DFT results

Formula  Space group  System  Functional  Remark  Result
tantalum niobium molybdenum phosphide Ta2NbMoP4  P3m1  -  PET-MAD-S 1.6 (machine-learned potential)  -  second-order elastic constant C44 157.0 GPa; VRH Poisson's ratio 0.228; longitudinal sound velocity v_l (polycrystalline) 5.988 km/s; speed of sound (shear waves, polycrystal) 3.556 km/s; elastic Debye temperature θ_D 470.9 K
ordered MgS0.25Se0.75  Pm-3m  uniaxial strain ∥ [110]: +1.6%, transverse dimensions constant  BLYP  -  strain energy 1.979 meV/atom; applied uniaxial stress (σ > 0 for tension) 1.822 GPa
scandium silver selenide ScAgSe2  P-3m1  -  DFT-LDA  -  formation energy per atom -1.1 eV/atom
Ti3S4Te2  P3m1  -  r²SCAN  doubtful: it includes the strain energy of another functional's geometry  formation energy per atom -1.3 eV/atom
vanadium platinum sulfide VPt2S6  C2/m  -  DFT-LDA  -  electronic DOS in a window of about ±0.2 eV centered on the Fermi energy 0.452 states/eV per atom; spin polarization P close to the Fermi level 94.62 %; maximum local spin moment 1.018 μ_B
CaMg3H4N4  P2  -  r²SCAN  -  theoretical min. direct gap 2.809 eV
dizirconium carbide  P-3m1  -  optB88-vdW  doubtful  mean Fermi speed 2.833 10⁵ m/s
VAlO2  R-3m  -  r²SCAN  doubtful: the cells may be in different spin or electronic states, so their differences needn't come from the stated change  electronic DOS in a window of about ±0.2 eV centered on the Fermi energy 0.566 states/eV per atom; mean Fermi speed 2.740 10⁵ m/s